DFT results

formula & system & method & remark & log10 of the fractional coverage of physisorbed or chemisorbed intact molecules in equilibrium with the gas at 250 °C, not counting reactions \\
\hline
clean TiN(100) surface & Mo(CO)6 adsorbed on a full inhibitor layer of 1,2,4-triazole (bound by triazole → C2H2N3* + ½ H2; 5.6 per nm²), surface cell area 1.78 nm², p = 10 Pa & transition-state theory on r2SCAN+rVV10 & not checked against measurements; with estimated vibrations & -6.9 \\
bare W(110) & tris(cyclopentadienyl)lanthanum adsorbed on a full inhibitor layer of aniline (bound by aniline → C6H6N* + ½ H2; 2.7 per nm²), 1.48 nm² cell, gas at 10 Pa & transition-state theory on r2SCAN+rVV10 & not checked against measurements; with estimated vibrations & -2.1 \\
alpha-cristobalite SiO$_{2}$(101) with a surface Cl concentration of 4.9 atoms nm⁻² & bis(cyclopentadienyl)ruthenium adsorbed, surface cell area 1.63 nm², p = 10 Pa & transition-state theory on r2SCAN+rVV10 & not checked against measurements & -8.4 \\
bare Cu(100) & bis(ethylcyclopentadienyl)ruthenium adsorbed on a full inhibitor layer of butanethiol (bound by BuSH → C4H9S* + ½ H2; 5.9 per nm²), 1.01 nm² cell, gas at 10 Pa & transition-state theory on rev-vdW-DF2//r2SCAN+rVV10 & not checked against measurements; crowded by its periodic images; with estimated vibrations & -9.0 \\
OH-terminated amorphous HfO$_{2}$ (6.7 OH nm⁻²) & tetrakis(dimethylamido)hafnium adsorbed on a full inhibitor layer of phenylphosphonic acid (bound by PhPO3H2 + OH* → PC6H5O3* + H* + H2O; 3.3 per nm²), surface cell area 1.19 nm², p = 10 Pa & transition-state theory on HSE06-D3(BJ)//r2SCAN+rVV10 & not checked against measurements; one patch of a glass that a learned potential made; with estimated vibrations & -5.9 \\
bare Ru(0001) slab & H2O adsorbed on a full inhibitor layer of octylphosphonic acid (bound by OctPO3H2 → PC8H18O3* + ½ H2; 5.7 per nm²), surface cell area 1.57 nm², p = 10 Pa & transition-state theory on rev-vdW-DF2//r2SCAN+rVV10 & r2SCAN+rVV10 missed its lab check on layers' densities and losses; includes a rearrangement of the surface & -3.9 \\